| compound | system | method | remark | Gibbs energy barrier at 25 °C (largest rise from the reactants or any minimum reached first) [kJ/mol] | log10 of the Eyring rate per bond in s⁻¹ (25 °C, 1 mol/L of etchant) |
|---|---|---|---|---|---|
| the aqueous cleavage of the Si-C bond of Si(OH)F2-CH2SiH3 (a cluster model of SiC or SiCO) by HF | 3 further explicit waters, etchant at 1 mol/L, associative path | ωB97M-V/C-PCM//B3LYP-D4 | this method missed its lab check | 152.9 | -14.0 |
| the aqueous cleavage of the Si-Si bond of SiH2(SiH3)-SiH3 (a cluster model of silicon) by water (helped by F⁻) | 3 further explicit waters, etchant at 1 mol/L, direct path with no adduct | LC-ωPBE-D3(BJ)/SMD//B3LYP-D4 | this method missed its lab check; rough, as its top isn't a saddle | 127.6 | -9.6 |
| B–O bond cleavage in B(OH)2-OSi(OH)3 (a borosilicate glass cluster model) by HF in aqueous solution | 3 further explicit waters, etchant at 1 mol/L, associative path | LC-ωPBE-D3(BJ)/SMD//B3LYP-D4 | this method missed its lab check | 52.5 | 3.6 |
| B-N hydrolysis step in acidic wet etching of SiBN (modeled by the B(OH)2-NHSiH3 cluster) with aqueous H3O⁺ | 3 further explicit waters, etchant at 1 mol/L, associative path | ωB97M-V/C-PCM//B3LYP-D4 | this method missed its lab check | 48.4 | 4.3 |